Simulation summary

AlH(CH3)2* → AlH(CH3)* + CH3* on Al/Ni-terminated NiAl(110) with 22.4 Ni/nm² preadsorbed, 0.94 nm² cell | rev-vdW-DF2 (remark: the surface itself rearranges) | Al–C distance in the transition state, breaking bond 3.05 Å | absolute value of the transition-state imaginary frequency, frozen slab 69 1/cm | total net Bader charge of the adsorbed species in the TS geometry 0.64 e | zero-point energy correction to the forward activation energy -0.02 eV
decomposition Al(CH3)2Cl2* → Al(CH3)Cl2* + CH3* on CuAl(001) in its η2 phase (Al/Cu-terminated, axes b < c < a) | rev-vdW-DF2 | Al–C distance in the transition state, breaking bond 2.53 Å | absolute value of the transition-state imaginary frequency, frozen slab 105 1/cm | total net Bader charge of the adsorbed species in the TS geometry -1.29 e | zero-point energy correction to the forward activation energy -0.01 eV